Compound; System; Functional; Remark; Result
OH/H₂O-terminated GaN(0001), with OH on 3/4 and H₂O on 1/4 of the topmost Ga atoms; reaction Ru(tmm)(CO)3 → Ru(tmm)(CO)2* + CO (Ru(tmm)(CO)3 = tricarbonyl(trimethylenemethane)ruthenium), 1.05 nm² cell; HSE06-D3(BJ)//r2SCAN+rVV10; "r2SCAN+rVV10 missed its lab check on barriers; the polar slab has an unscreened field; the slab has a lower form"; "activation energy from the adsorbed state 1.72 eV; transition-state energy relative to the separated reactants 1.18 eV"
clean copper (111) surface; "reaction [C2H2N3]* + Ru(tmm)(CO)3 → [C2H2N3]Ru(tmm)(CO)2* + CO (Ru(tmm)(CO)3 = tricarbonyl(trimethylenemethane)ruthenium) at a full inhibitor layer of 1,2,4-triazole (bound by triazole → C2H2N3* + ½ H2; 5.4 per nm²), 1.48 nm² cell"; r2SCAN+rVV10; "not checked against measurements; an unconfirmed saddle"; "transition-state energy relative to the separated reactants 0.93 eV; activation energy from the adsorbed state 1.38 eV"
Ge(100)-(2×1), with one H on each dimer atom; reaction MoOCl4 → MoOCl3* + Cl*, 1.28 nm² cell; HSE06-D3(BJ)//r2SCAN+rVV10; not checked against measurements; energy change of reaction from isolated reactants to adsorbed products -0.49 eV
bare Ru(10-10); reaction MoF6 → MoF5* + F*, 0.92 nm² cell, gas at 10 Pa; transition-state theory on rev-vdW-DF2//r2SCAN+rVV10; "this method missed its lab check on sticking probabilities; its electronic state is in doubt; r2SCAN+rVV10's magnetism here may be an artefact"; "Arrhenius activation energy of the surface reaction starting from the adsorbed state at 250 °C 0.16 eV; log10(k/s⁻¹) from the adsorbed state at 250 °C 11.8; decadic logarithm of the reverse reaction rate constant, k in s⁻¹, at 250 °C 6.3; log10 of the fraction of impinging molecules that react at 250 °C 0.0"
dried amorphous SiO2, with strained, exposed Si and 1.4 free OH per nm²; reaction O-H* + Hf(MeCp)2Me(OMe) → O-Hf(MeCp)2(OMe)* + CH4 (Hf(MeCp)2Me(OMe) = methoxo(methyl)bis(methylcyclopentadienyl)hafnium), 1.45 nm² cell, gas at 10 Pa; transition-state theory on rev-vdW-DF2//r2SCAN+rVV10; "this method missed its lab check on sticking probabilities; one patch of a glass that a learned potential made; the slab has a lower form; with estimated vibrations"; log10(k/s⁻¹) from the adsorbed state at 250 °C -2.3
non-crystalline Al₂O₃ with 7.2 surface OH groups per square nanometer; "MoO2Cl2 adsorbed on a full inhibitor layer of pinacolborane (bound by HBpin + H* → BC6H12O2* + H2; 2.7 per nm²), 1.11 nm² cell, gas at 10 Pa"; transition-state theory on r2SCAN+rVV10; "not checked against measurements; one patch of a glass that a learned potential made; the slab has a lower form; with estimated vibrations"; log10(θ) at adsorption-desorption equilibrium for the intact molecule, 400 °C, reactions ignored -8.8
bare Co(0001); reaction Hf(MeCp)2Me2 → Hf(MeCp)Me2* + MeCp* (Hf(MeCp)2Me2 = dimethylbis(methylcyclopentadienyl)hafnium), 1.47 nm² cell, gas at 10 Pa; transition-state theory on optB88-vdW//r2SCAN+rVV10; "r2SCAN+rVV10 missed its lab check on sticking probabilities; crowded by its periodic images; from a constrained structure, not a true saddle; with estimated vibrations"; "log10 of the net rate per site in s⁻¹ at 150 °C, for this reaction in the absence of competing ones -1.3; log10 of the net rate per site in s⁻¹ at 250 °C, for this reaction in the absence of competing ones -1.6; log10 of the net rate per site in s⁻¹ at 350 °C, for this reaction in the absence of competing ones -1.7; log10 of the net rate per site in s⁻¹ at 450 °C, for this reaction in the absence of competing ones -1.8"
non-crystalline HfO₂ with 6.7 surface OH groups per square nanometer; "reaction O-H* + Hf(NMe2)4 → O-Hf(NMe2)3* + HNMe2 (Hf(NMe2)4 = tetrakis(dimethylamido)hafnium) at a full inhibitor layer of octylphosphonic acid (bound by OctPO3H2 + OH* → PC8H17O3* + H* + H2O; 5.0 per nm²), less one molecule per cell,, 1.19 nm² cell"; ωB97M-V//r2SCAN+rVV10; "not checked against measurements; from a constrained structure, not a true saddle; one patch of a glass that a learned potential made; the reference layer relaxed to a lower form"; "transition-state energy relative to the separated reactants 4.44 eV; activation energy from the adsorbed state 5.27 eV; E_TS(inhibited) − E_TS(uninhibited), each at its best site 6.57 eV"
a-Si₃N₄ with 4.3 NH₂/nm² and 4.3 NH/nm²; "reaction N-H* + Ru(EtCp)2 → N-Ru(EtCp)* + EtCpH (Ru(EtCp)2 = bis(ethylcyclopentadienyl)ruthenium) at a full inhibitor layer of (3-aminopropyl)triethoxysilane (bound by APTES → SiC9H22NO3* + H*; 1.7 per nm²), less one molecule per cell,, 1.16 nm² cell, gas at 10 Pa"; transition-state theory on ωB97M-V//r2SCAN+rVV10; "not checked against measurements; an unconfirmed saddle; its edge-sharing tetrahedra may be unusually reactive; one patch of a glass that a learned potential made; the slab has a lower form; with estimated vibrations"; "Arrhenius activation energy of the surface reaction starting from the adsorbed state at 250 °C 2.94 eV; log10(k/s⁻¹) from the adsorbed state at 250 °C -15.4; decadic logarithm of the reverse reaction rate constant, k in s⁻¹, at 250 °C 9.1; log10 of the fraction of impinging molecules that react at 250 °C -21.5"
bare W(110); "reaction HfCl4 → HfCl3* + Cl* at a full inhibitor layer of 1-octanethiol (bound by OctSH → C8H17S* + ½ H2; 6.1 per nm²), 1.48 nm² cell"; r2SCAN+rVV10; an unconfirmed saddle; "Hf–Cl distance of the forming or breaking bond in the activated complex 3.92 Å; Hf–W distance of the forming or breaking bond in the activated complex 2.78 Å; Cl–W distance of the forming or breaking bond in the activated complex 2.47 Å"
bare Ru(0001) versus amorphous Ta2O5 with 4.7 OH per nm²; initial uptake of (1-ethyl-1,4-cyclohexadiene)(ethylbenzene)ruthenium with no inhibitor, precursor at 10 Pa; transition-state theory on r2SCAN+rVV10 (no better than guessing on published processes); "this method missed its lab check on sticking probabilities; first steps on ideal surfaces, not a film's selectivity; one patch of a glass that a learned potential made; the limits are for a further step that takes 1 s or no time; the slab has a lower form; this approach missed its lab check on selectivity; uptake on Ru(0001) may be too high; uptake on Ta2O5 is rough"; "upper bound of log_10(r_Ru(0001)/r_Ta₂O₅), r = uptake rate, at 150 °C 9.6; upper bound of log_10(r_Ru(0001)/r_Ta₂O₅), r = uptake rate, at 250 °C 8.7; upper bound of log_10(r_Ru(0001)/r_Ta₂O₅), r = uptake rate, at 350 °C 8.1"
amorphous MoO₃ with an OH density of 4.1 nm⁻², as a model of native Mo oxide; "reaction Ru(tmm)(CO)3 → Ru(tmm)(CO)2* + CO (Ru(tmm)(CO)3 = tricarbonyl(trimethylenemethane)ruthenium) at a full inhibitor layer of bis(dimethylamino)dimethylsilane (bound by SiMe2(NMe2)2 + H* → SiC4H12N* + C2H7N; 2.0 per nm²), 1.46 nm² cell, gas at 10 Pa"; transition-state theory on rev-vdW-DF2//r2SCAN+rVV10; "not checked against measurements; a structure isn't fully relaxed; from a constrained structure, not a true saddle; one patch of a glass that a learned potential made; with estimated vibrations"; "log10 of the net rate per site in s⁻¹ at 150 °C, for this reaction in the absence of competing ones -19.0; log10 of the net rate per site in s⁻¹ at 250 °C, for this reaction in the absence of competing ones -15.3; log10 of the net rate per site in s⁻¹ at 350 °C, for this reaction in the absence of competing ones -12.8"
bare Mo(110); "reaction [C5H7O2]* + MoO2Br2 → Br* + [C5H7O2]MoO2Br* at a full inhibitor layer of acetylacetone (enol) (bound by Hacac → C5H7O2* + ½ H2; 3.3 per nm²), 1.54 nm² cell"; optB88-vdW//r2SCAN+rVV10; "not checked against measurements; from a constrained structure, not a true saddle; the true top may be higher"; transition-state energy relative to the separated reactants 0.41 eV
amorphous WO3 with 4.1 OH per nm² (a model of tungsten's native oxide), carrying the product of O-H* + Mo(cht)(CO)3 → O-Mo(CO)3(cht·H)*; reaction Mo(CO)3(cht·H)* + H2 → MoH(CO)3* + cht·H2, 1.46 nm² cell; rev-vdW-DF2//r2SCAN+rVV10; "not checked against measurements; one patch of a glass that a learned potential made; the precursor's own reaction is doubtful"; annealed-surface reaction energy, separated reactants to separated products 0.30 eV
clean (100) surface of TiN; reaction Mo(CO)6 → Mo(CO)5* + CO*, 1.16 nm² cell; r2SCAN+rVV10; an unconfirmed saddle; "Bader atomic charge of the Ti atom taking part in the reaction, at the transition state 1.88 e; Bader atomic charge of the Mo atom taking part in the reaction, at the transition state 1.40 e; Bader atomic charge of the C atom taking part in the reaction, at the transition state 0.62 e"
Si(100)-(2×1), with one NH2 and one H on each dimer, and every NH2 on the same side of the row; "reaction Si-H* + MoCl5 → Si-Cl* + MoHCl4 at a full inhibitor layer of butanethiol (bound by BuSH + NH2* → C4H9S* + NH3; 3.4 per nm²), 1.18 nm² cell, gas at 10 Pa"; transition-state theory on rev-vdW-DF2//r2SCAN+rVV10; "not checked against measurements; from a constrained structure, not a true saddle; the true top may be higher; with estimated vibrations"; "log10(k/s⁻¹) from the adsorbed state at 400 °C 6.7; decadic logarithm of the reverse reaction rate constant, k in s⁻¹, at 400 °C 9.3; log10 of the fraction of impinging molecules that react at 400 °C -6.3"
wurtzite-phase ZnO(0001) hydroxylated to a coverage of 5.6 bridge-bonded OH per nm²; MoF6 adsorbed, 1.08 nm² cell, gas at 10 Pa; transition-state theory on r2SCAN+rVV10; "not checked against measurements; includes a rearrangement of the surface; the polar slab has an unscreened field"; log10(θ) at adsorption-desorption equilibrium for the intact molecule, 250 °C, reactions ignored 0.0
hydroxylated rutile SnO₂ (110) slab with 4.7 terminal OH/nm² and 4.7 bridging OH/nm²; "HfCl4 adsorbed on a full inhibitor layer of (dimethylamino)trimethylsilane (bound by SiMe3(NMe2) + H* → SiC3H9* + C2H7N; 2.3 per nm²), less one molecule per cell,, 1.29 nm² cell"; HSE06-D3(BJ)//r2SCAN+rVV10; "not checked against measurements; sensitive to the slab's thickness"; molecular E_ads, negative for exothermic adsorption -2.07 eV
4H-SiC(0001), with one H on each top Si atom; reaction Ru(dmbd)(CO)3 → Ru(dmbd)(CO)2* + CO (Ru(dmbd)(CO)3 = tricarbonyl(2,3-dimethylbutadiene)ruthenium), 0.98 nm² cell, gas at 10 Pa; transition-state theory on optB88-vdW//r2SCAN+rVV10; "r2SCAN+rVV10 missed its lab check on sticking probabilities; on the hexagonally stacked one of this polytype's two terraces"; "Arrhenius activation energy of the surface reaction starting from the adsorbed state at 250 °C 1.60 eV; log10(k/s⁻¹) from the adsorbed state at 250 °C -1.8; decadic logarithm of the reverse reaction rate constant, k in s⁻¹, at 250 °C 9.8; log10 of the fraction of impinging molecules that react at 250 °C -14.6"
distorted cubic TaN(100), bare; bis(tert-butylimido)bis(dimethylamido)molybdenum adsorbed, 1.54 nm² cell; r2SCAN+rVV10; "not checked against measurements; a structure isn't fully relaxed; the adsorbed molecule has a nearly broken bond; the ideal slab's distortion is peculiar to this cell"; molecular E_ads, negative for exothermic adsorption -6.69 eV
hydroxylated monoclinic ZrO2(-111), with 4.5 bridging OH per nm², carrying the product of O-H* + MoO2(acac)2 → O-MoO2(acac)* + Hacac; reaction MoO2(acac)* + H2 → (MoO2(acac)·H2)* (with its H-H bond parted), 1.33 nm² cell; optB88-vdW//r2SCAN+rVV10; "not checked against measurements; a lower path may exist"; "activation energy from the adsorbed state 1.90 eV; transition-state energy relative to the separated reactants 1.73 eV"
wurtzite CoO(0001) with 5.7 bridging OH per nm² (a model of cobalt's native oxide); reaction Mo(C6H6)2 → C12H11Mo* + H* (by C-H scission), 1.40 nm² cell, gas at 10 Pa; transition-state theory on rev-vdW-DF2//r2SCAN+rVV10; "this method missed its lab check on sticking probabilities; a lower path may exist; this method nearly closes the oxide's gap; with estimated vibrations"; log10(k/s⁻¹) from the adsorbed state at 250 °C -1.5
OH/H-terminated Si₀.₅Ge₀.₅(100) (Si-OH and Ge-H on every dimer, alternating from side to side along the row); reaction MoO2Cl2 → MoOCl2(H)* + O* (in which the surface's Si-Ge bond parts, with what it took from the surface in brackets, with further changes of bonds), 1.22 nm² cell; r2SCAN+rVV10; "this method missed its lab check on barriers; a lower, reacted state exists; one random arrangement of the alloy"; activation energy from the adsorbed state 0.95 eV
clean platinum (111) surface; "reaction [C4H9O3P]H* + MoO2Cl2 → [C4H9O3P]MoO2Cl* + HCl at a full inhibitor layer of butylphosphonic acid (bound by BuPO3H2 → PC4H10O3* + ½ H2; 4.8 per nm²), 1.67 nm² cell"; r2SCAN+rVV10; not checked against measurements; "transition-state energy relative to the separated reactants 0.16 eV; activation energy from the adsorbed state 0.94 eV"